Simulation summary

A vacancy of O next to a vacancy of Zr in monoclinic ZrO2 [P21/c] (charge -3, spin 1/2, on the O site with 3 Zr at a mean 2.09 Å, about C1 symmetry, nucleus: Zr with 6 O at 2.05 to 2.27 Å, 3.43 Å from the atom with the most spin) was studied in DD-PBE0 on HSE06 geometries (remark: hardly checked against measurements for such a metal; the orbital term is left out, and may be large; the isotropic part lacks core polarization), where its axial ⁹¹Zr hyperfine coupling b (A∥ = a + 2b) equals -12.4 MHz.